Relaxed structures from a DFT study of atomic H adsorbed on Ir(211) precovered with 2.2 acac per nm²

They can include metastable forms and reference structures, such as a clean host or a free molecule. Learned potentials proposed many of the starting structures, and made any amorphous part.

A slab (C20H29Ir120O8), relaxed in rev-vdW-DF2 with the first 60 atoms held:
177
Lattice="13.643 0 0 -2.7286 13.3674 0 0 0 27.5" pbc="T T F"
Ir 6.822 0 6
Ir -0.273 1.337 6
Ir 6.276 2.674 6
Ir -0.819 4.01 6
Ir 5.73 5.347 6
Ir -1.364 6.684 6
Ir 5.184 8.02 6
Ir -1.91 9.357 6
Ir 4.639 10.694 6
Ir -2.456 12.031 6
Ir 2.183 0.446 6.788
Ir 8.732 1.782 6.788
Ir 1.637 3.119 6.788
Ir 8.186 4.456 6.788
Ir 1.091 5.792 6.788
Ir 7.64 7.129 6.788
Ir 0.546 8.466 6.788
Ir 7.094 9.803 6.788
Ir 0 11.139 6.788
Ir 6.549 12.476 6.788
Ir 11.187 0.891 7.575
Ir 4.093 2.228 7.575
Ir 10.642 3.565 7.575
Ir 3.547 4.901 7.575
Ir 10.096 6.238 7.575
Ir 3.002 7.575 7.575
Ir 9.55 8.912 7.575
Ir 2.456 10.248 7.575
Ir 9.004 11.585 7.575
Ir 1.91 12.922 7.575
Ir 0 0 8.363
Ir 6.549 1.337 8.363
Ir -0.546 2.674 8.363
Ir 6.003 4.01 8.363
Ir -1.091 5.347 8.363
Ir 5.457 6.684 8.363
Ir -1.637 8.02 8.363
Ir 4.912 9.357 8.363
Ir -2.183 10.694 8.363
Ir 4.366 12.031 8.363
Ir 9.004 0.446 9.151
Ir 1.91 1.782 9.151
Ir 8.459 3.119 9.151
Ir 1.364 4.456 9.151
Ir 7.913 5.792 9.151
Ir 0.819 7.129 9.151
Ir 7.367 8.466 9.151
Ir 0.273 9.803 9.151
Ir 6.822 11.139 9.151
Ir -0.273 12.476 9.151
Ir 4.366 0.891 9.938
Ir 10.914 2.228 9.938
Ir 3.82 3.565 9.938
Ir 10.369 4.901 9.938
Ir 3.274 6.238 9.938
Ir 9.823 7.575 9.938
Ir 2.729 8.912 9.938
Ir 9.277 10.248 9.938
Ir 2.183 11.585 9.938
Ir 8.732 12.922 9.938
Ir 6.794 0.001 10.713
Ir 13.338 1.328 10.713
Ir 6.25 2.666 10.722
Ir 12.792 4.011 10.716
Ir 5.706 5.339 10.709
Ir 12.249 6.677 10.718
Ir 5.156 8.02 10.716
Ir 11.706 9.355 10.708
Ir 4.607 10.687 10.717
Ir 11.165 12.034 10.71
Ir 1.6 3.112 11.449
Ir 1.067 5.793 11.447
Ir 7.617 7.119 11.447
Ir 2.154 0.434 11.491
Ir 8.703 1.79 11.485
Ir 8.158 4.445 11.486
Ir 0.52 8.464 11.454
Ir 7.06 9.793 11.46
Ir -0.022 11.144 11.48
Ir 6.515 12.473 11.456
Ir 11.2 0.881 12.319
Ir 4.108 2.234 12.325
Ir 10.636 3.564 12.289
Ir 3.552 4.893 12.265
Ir 10.101 6.25 12.341
Ir 3.008 7.576 12.295
Ir 9.552 8.9 12.293
Ir 2.469 10.235 12.326
Ir 9.012 11.583 12.261
Ir 1.91 12.921 12.287
Ir -0.001 0.008 13.12
Ir 6.563 1.324 13.115
Ir 13.092 2.674 13.113
Ir 6.008 4.012 13.108
Ir -1.08 5.35 13.128
Ir 5.46 6.682 13.112
Ir -1.629 8.031 13.109
Ir -2.173 10.701 13.076
Ir 4.373 12.044 13.124
Ir 4.953 9.364 13.169
Ir 9.022 0.433 13.781
Ir 1.883 1.838 13.77
Ir 8.435 3.113 13.843
Ir 1.313 4.443 13.757
Ir 7.866 5.825 13.773
Ir 0.759 7.135 13.757
Ir 7.35 8.435 13.767
Ir 0.263 9.794 13.773
Ir 6.794 11.154 13.754
Ir -0.294 12.459 13.831
Ir 10.886 2.21 14.55
Ir 3.179 6.205 14.536
Ir 9.233 10.263 14.514
Ir 4.283 0.887 14.586
Ir 3.739 3.582 14.571
Ir 10.305 4.894 14.585
Ir 9.805 7.598 14.581
Ir 2.647 8.873 14.568
Ir 2.149 11.577 14.55
Ir 8.666 12.883 14.594
H 4.41 9.294 14.829
O 7.911 3.134 15.939
O -0.867 12.495 15.928
H -1.06 9.415 16.325
O 4.191 4.285 16.428
C 4.007 5.64 16.419
H 6.08 6.191 16.357
O 11.026 2.656 16.493
C 10.956 4.007 16.518
H -0.584 4.419 16.519
H -1.381 7.665 16.469
C 10.485 8.896 16.541
C 10.093 10.306 16.457
H 10.935 11.009 16.475
O 2.135 11.987 16.508
O 8.74 12.275 16.521
C 2.114 13.339 16.529
H 6.968 0.249 16.617
C 3.562 0.702 16.597
C 9.646 4.679 16.593
C 2.605 6.115 16.568
O 2.407 8.521 16.647
C 8.768 10.901 16.55
C 2.268 0.035 16.704
O 9.647 7.892 16.671
C 8.415 3.907 16.787
H 1.917 5.304 16.844
C -1.694 8.658 16.815
H 6.654 10.633 16.809
C 5.177 6.432 16.94
H 4.996 7.514 16.863
C 6.067 0.603 17.14
H 6.03 1.696 17.068
C 12.172 4.657 17.127
H 3.62 1.64 17.16
H 9.667 5.62 17.156
H 12.055 5.746 17.186
C 2.257 7.395 17.191
H 7.638 9.172 17.167
C 7.596 10.266 17.245
H 0.964 1.499 17.483
C 1.321 0.492 17.771
H -2.281 13.199 17.83
H -1.536 8.735 17.907
H 6.659 3.746 18.016
H 5.356 6.169 17.998
C 7.718 4.016 18.112
H 12.322 4.249 18.143
H 6.14 0.297 18.2
H 7.617 10.557 18.311
H 7.824 5.029 18.524
H 0.656 6.87 18.497
C 1.638 7.369 18.558
H 1.82 0.586 18.746
H 8.207 3.319 18.816
H 1.502 8.389 18.937
H 2.252 6.778 19.254

A slab (C20H29Ir120O8), relaxed in rev-vdW-DF2 with the first 60 atoms held:
177
Lattice="13.643 0 0 -2.7286 13.3674 0 0 0 27.5" pbc="T T F"
Ir 6.822 0 6
Ir -0.273 1.337 6
Ir 6.276 2.674 6
Ir -0.819 4.01 6
Ir 5.73 5.347 6
Ir -1.364 6.684 6
Ir 5.184 8.02 6
Ir -1.91 9.357 6
Ir 4.639 10.694 6
Ir -2.456 12.031 6
Ir 2.183 0.446 6.788
Ir 8.732 1.782 6.788
Ir 1.637 3.119 6.788
Ir 8.186 4.456 6.788
Ir 1.091 5.792 6.788
Ir 7.64 7.129 6.788
Ir 0.546 8.466 6.788
Ir 7.094 9.803 6.788
Ir 0 11.139 6.788
Ir 6.549 12.476 6.788
Ir 11.187 0.891 7.575
Ir 4.093 2.228 7.575
Ir 10.642 3.565 7.575
Ir 3.547 4.901 7.575
Ir 10.096 6.238 7.575
Ir 3.002 7.575 7.575
Ir 9.55 8.912 7.575
Ir 2.456 10.248 7.575
Ir 9.004 11.585 7.575
Ir 1.91 12.922 7.575
Ir 0 0 8.363
Ir 6.549 1.337 8.363
Ir -0.546 2.674 8.363
Ir 6.003 4.01 8.363
Ir -1.091 5.347 8.363
Ir 5.457 6.684 8.363
Ir -1.637 8.02 8.363
Ir 4.912 9.357 8.363
Ir -2.183 10.694 8.363
Ir 4.366 12.031 8.363
Ir 9.004 0.446 9.151
Ir 1.91 1.782 9.151
Ir 8.459 3.119 9.151
Ir 1.364 4.456 9.151
Ir 7.913 5.792 9.151
Ir 0.819 7.129 9.151
Ir 7.367 8.466 9.151
Ir 0.273 9.803 9.151
Ir 6.822 11.139 9.151
Ir -0.273 12.476 9.151
Ir 4.366 0.891 9.938
Ir 10.914 2.228 9.938
Ir 3.82 3.565 9.938
Ir 10.369 4.901 9.938
Ir 3.274 6.238 9.938
Ir 9.823 7.575 9.938
Ir 2.729 8.912 9.938
Ir 9.277 10.248 9.938
Ir 2.183 11.585 9.938
Ir 8.732 12.922 9.938
Ir 6.793 0.002 10.714
Ir 13.338 1.328 10.713
Ir 6.25 2.667 10.722
Ir 12.794 4.011 10.715
Ir 5.705 5.339 10.709
Ir 12.248 6.678 10.717
Ir 5.154 8.021 10.717
Ir 11.707 9.355 10.709
Ir 4.605 10.688 10.718
Ir 11.167 12.033 10.715
Ir 1.601 3.113 11.448
Ir 1.068 5.795 11.448
Ir 7.614 7.123 11.443
Ir 2.154 0.434 11.49
Ir 8.703 1.791 11.487
Ir 8.155 4.444 11.486
Ir 0.518 8.465 11.457
Ir 7.055 9.796 11.463
Ir -0.022 11.144 11.484
Ir 6.514 12.475 11.457
Ir 11.202 0.882 12.32
Ir 4.108 2.233 12.323
Ir 10.639 3.562 12.284
Ir 3.554 4.894 12.265
Ir 10.103 6.25 12.325
Ir 3.006 7.576 12.296
Ir 9.55 8.904 12.277
Ir 2.464 10.236 12.328
Ir 9.008 11.583 12.259
Ir 1.912 12.921 12.288
Ir 0.001 0.009 13.122
Ir 6.565 1.329 13.116
Ir 13.095 2.673 13.112
Ir 6.011 4.016 13.111
Ir -1.08 5.348 13.121
Ir 5.458 6.685 13.107
Ir -1.63 8.027 13.113
Ir -2.179 10.695 13.081
Ir 4.371 12.047 13.122
Ir 4.951 9.368 13.172
Ir 9.029 0.434 13.786
Ir 1.885 1.837 13.769
Ir 8.439 3.117 13.844
Ir 1.316 4.445 13.756
Ir 7.869 5.835 13.768
Ir 0.758 7.135 13.762
Ir 7.352 8.444 13.767
Ir 0.26 9.793 13.78
Ir 6.791 11.161 13.761
Ir -0.292 12.461 13.832
Ir 3.183 6.207 14.539
Ir 9.249 10.25 14.531
Ir 4.291 0.892 14.582
Ir 10.884 2.212 14.556
Ir 3.74 3.582 14.568
Ir 10.304 4.905 14.573
Ir 9.743 7.587 14.559
Ir 2.646 8.874 14.571
Ir 2.145 11.577 14.552
Ir 8.677 12.883 14.588
H 4.406 9.303 14.831
O -0.85 12.531 15.941
O 7.948 3.141 15.953
H 6.098 6.16 16.341
H 11.06 11.236 16.347
O 4.195 4.275 16.426
C 4.021 5.631 16.416
C 10.318 10.429 16.35
O 11.127 2.743 16.472
C 11.004 4.093 16.481
H -0.547 4.537 16.485
O 10.35 8.014 16.546
C 8.926 10.914 16.536
O 2.129 11.987 16.511
O 8.784 12.275 16.516
C 2.129 13.339 16.526
H 6.988 0.213 16.594
C 3.592 0.723 16.605
C 9.665 4.715 16.585
C 2.625 6.119 16.572
C 2.283 0.09 16.697
O 2.428 8.524 16.657
H -0.677 9.226 16.695
C 8.455 3.915 16.798
H 5.033 7.497 16.847
C 10.861 9.16 16.793
H 1.931 5.316 16.853
C 5.201 6.414 16.927
H 6.079 1.681 17.038
H 12.063 5.902 17.013
H 6.897 10.435 17.024
C 6.098 0.588 17.121
C 12.198 4.812 17.06
H 3.668 1.664 17.161
H 9.673 5.65 17.159
C 2.304 7.4 17.208
H 8.055 9.109 17.344
H 0.99 1.615 17.376
C 7.91 10.197 17.383
C -1.456 9.177 17.486
C 1.312 0.613 17.715
H -2.31 13.345 17.769
H 6.719 3.725 18.05
H 5.384 6.152 17.986
C 7.778 3.999 18.135
H 12.34 4.496 18.11
H -1.306 8.251 18.056
H -1.326 10.062 18.124
H 6.174 0.292 18.183
H 7.995 10.544 18.428
H 7.883 5.003 18.567
H 0.841 6.776 18.636
C 1.767 7.374 18.61
H 1.78 0.733 18.703
H 8.278 3.29 18.819
H 1.562 8.391 18.965
H 2.482 6.875 19.283
